Task: estimate the PBEsol result for the ledge along [12̄10] characteristic of vicinal planes tilted towards (101̄0) from the (101̄1) face of Co (#194) (vicinal surface: (202̄1), unreconstructed, step height: one layer, terrace width: 8.0 Å, terrace termination: short d_12, edge termination: 2nd lowest PBEsol energy, min. CN: 6 (Co)) (remark: such dipoles came out smaller than the few measured ones).
Answer: electric dipole moment of one repeat length of step (positive for work function change ΔΦ < 0) 0.213 D